Q: What does MGGAC give for zinc-blende gallium(III) arsenide (ε_biax = +2% in the (110) plane)?
A: The computed smallest direct gap is 1.627 eV.
Experimentally, unstrained GaAs (cubic, F-43m) has a band gap of 1.42 eV (direct).

Task: estimate the GGA-PBEsol result for Sc3CoIn2 [P4/mmm] (-2.4% biaxial strain in the (110) plane).
Answer: lowest optical phonon at the zone centre (negative if imaginary) 73.72 cm⁻¹

Task: estimate the r²SCAN result for CoNiSi2 [P4mm] (on the lattice of PtNiSi2).
Answer: density of states within about 0.2 eV of the Fermi level 0.446 states/eV per atom, mean Fermi velocity 2.913 10⁵ m/s, spin polarisation near the Fermi level -40.57 %, largest spin moment on one atom 1.067 μB, Drude plasma energy (mean over directions) 3.877 eV and Drude plasma energy (in the basal plane) 3.684 eV

Q: What does PET-OMat-S (machine-learned potential) give for Y2ZnCo3 [R-3m]?
A: The energy of formation is -0.20 eV per atom.